Computed values

Ge-O hydrolysis step in acidic wet etching of GeO2 (modeled by the Ge(OH)F2-OGe(OH)3 cluster) with aqueous H3O⁺, extra explicit waters: 3, etchant: 1 M, mechanism: associative by r²SCAN-D4/SMD//B3LYP-D4 (remark: this method missed its lab check; probably too high, as the hydronium must stay beside the bond) => G(TS4) − G(separated reactants) for Ge–O cleavage with H transfer at 25 °C 37.3 kJ/mol, Gibbs free energy change from the separated reactants to the product complex at 25 °C 20.5 kJ/mol
breaking of the silicon-hydrogen bond in Si(GeH3)F2-H (a molecular model of SiGe) by the F⁻ ion in water, extra explicit waters: 3, etchant: 1 M, mechanism: associative by ωB97M-V/C-PCM//B3LYP-D4 (remark: this method missed its lab check) => Gibbs energy of the fourth transition state relative to the separated reactants (Si-H breaks and 3 H transfers, 25 °C) 61.0 kJ/mol, Gibbs free energy change from the separated reactants to the product complex at 25 °C -116.7 kJ/mol
cleavage of the Zr–O bond by H2O2 (O–O bond retained) in water for the ZrF3-OZr(OH)3 cluster model of ZrO2, microsolvated by 3 extra waters, 1 mol/L etchant, metal binds the entering ligand first by PBE0-D3(BJ)/SMD//B3LYP-D4 (remark: this method missed its lab check; includes the metal's uptake of water; the metal may hold too few waters; forms with a further bridge, which can be much lower, were left out) => relative Gibbs energy of TS4 (2 H transfers, 25 °C, separated reactants taken as zero) -45.1 kJ/mol, Gibbs energy of the fourth intermediate relative to the separated reactants (with the bond whole and a new group other than water on the metal, 25 °C) -48.0 kJ/mol, Gibbs free energy of the fifth transition state (Zr–O bond cleavage) relative to the separated reactants at 25 °C -43.5 kJ/mol, Gibbs free energy change from the separated reactants to the product complex at 25 °C -74.1 kJ/mol
H3PO4-assisted hydrolysis of the Si–N bond in the silicon nitride cluster model Si(NH2)2F-N(SiH3)2 in aqueous solution, extra explicit waters: 3, etchant: 1 M, mechanism: associative by r²SCAN-D4/SMD//B3LYP-D4 (remark: this method missed its lab check) => ΔG‡ of TS4 measured from the separated reactants (Si–O bond-forming step, 25 °C) -35.4 kJ/mol, ΔG of adduct intermediate IM4 with respect to the separate reactants at 25 °C -53.4 kJ/mol, G_rel of the 5th intermediate (adduct, T = 25 °C, referenced to separated reactants) -60.2 kJ/mol, Gibbs energy of the sixth transition state relative to the separated reactants (H transfer, 25 °C) -37.6 kJ/mol, INT6 adduct free energy at 25 °C referenced to infinitely separated reactants -51.2 kJ/mol, Gibbs energy of the seventh transition state relative to the separated reactants (Si-N breaks, 25 °C) -35.5 kJ/mol
HF2⁻-mediated Si–Si scission of SiH2(OH)-Si(SiH3)2GeH3 (a cluster representing SiGe) in aqueous medium, extra explicit waters: 3, etchant: 1 M, mechanism: associative by LC-ωPBE-D3(BJ)/SMD//B3LYP-D4 (remark: this method missed its lab check) => relative Gibbs energy of TS4 (hydrogen transfer, 25 °C, separated reactants taken as zero) 53.9 kJ/mol, Gibbs free energy change from the separated reactants to the product complex at 25 °C -74.7 kJ/mol
the aqueous cleavage of the Si-N bond of Si(NH2)3-NHSiH3 (a cluster model of silicon nitride) by water (helped by HF), 3 further explicit waters, etchant at 1 mol/L, associative path by r²SCAN-D4/SMD//B3LYP-D4 (remark: this method missed its lab check) => fourth transition-state free energy with respect to infinitely separated reactants (silicon–nitrogen bond cleavage, 25 °C) -19.9 kJ/mol, Gibbs free energy change from the separated reactants to the product complex at 25 °C -94.6 kJ/mol
H3PO4-promoted aqueous-phase hydrolysis of the Si-O linkage in the Si(OH)F2-OSi(OH)3 cluster representing SiO2, extra explicit waters: 3, etchant: 1 M, mechanism: associative by PBE0-D3(BJ)/SMD//B3LYP-D4 (remark: this method missed its lab check) => fourth transition-state free energy with respect to infinitely separated reactants (silicon–oxygen bond cleavage, 25 °C) 52.2 kJ/mol, Gibbs free energy change from the separated reactants to the product complex at 25 °C 9.0 kJ/mol
F⁻-induced Si–Si bond scission in the silicon model cluster SiHF2–SiH3 in water, extra explicit waters: 3, etchant: 1 M, mechanism: associative by ωB97M-V/SMD//B3LYP-D4 (remark: this method missed its lab check; in ωB97M-V/SMD it lies below a neighboring minimum, so is no barrier from that side) => relative Gibbs energy of TS4 (2 H transfers, 25 °C, separated reactants taken as zero) 25.0 kJ/mol